an N vacancy with added Cl near the interface of Si3N4 on the polar faces of Al0.25Ga0.75N, 1.4 Å into the Al0.25Ga0.75N from interface 1, the metal face, (0001), of Al0.25Ga0.75N against Si3N4 / r2SCAN meta-GGA (remark: one site in one model; not checked against measurements) / binding energy (positive if bound) relative to a free Cl atom (charge +2 before and after): 3.67 eV / binding energy (positive if bound) relative to a free Cl atom (Fermi level at the VBM of Al0.25Ga0.75N): 3.54 eV / binding energy (positive if bound) relative to a free Cl atom (Fermi level at mid-gap of Al0.25Ga0.75N): 2.26 eV / binding energy (positive if bound) relative to a free Cl atom (Fermi level at the CBM of Al0.25Ga0.75N): 0.51 eV